DFT results

## splitting of CCCHO* into co-products HCO* and C2* on the (111) face of molybdenum
optB88-vdW//rev-vdW-DF2 results
remark: the same calculation in rev-vdW-DF2 missed its lab check
activation barrier from the adsorbed reactant: 0.36 eV

## Ti(NH₃)F₂(ads) → Ti(NH₃)F(ads) + F(ads) on TiN(100) with mixed N/Ti termination
r²SCAN+rVV10//rev-vdW-DF2 results
remark: the same calculation in rev-vdW-DF2 missed its lab check
activation barrier from the adsorbed reactant: 1.45 eV

## Cl transfer from adsorbed Al(N(CH₃)₂)2Cl to the Al-terminated Al₃Ta(110) surface to leave adsorbed Al(N(CH₃)₂)2
optB88-vdW//rev-vdW-DF2 results
remark: the same calculation in rev-vdW-DF2 missed its lab check; the top lies below the separated reactants or products
activation barrier from the adsorbed reactant: 0.63 eV
energy of the transition state relative to the gas-phase reactant: -2.50 eV

## hydrogen transfer from adsorbed Ta(NH₂)Cl₅ to the N-terminated ε-TaN(101̄1) surface to form adsorbed Ta(NH)Cl₅
RPBE//rev-vdW-DF2 results
activation barrier from the adsorbed reactant: 0.59 eV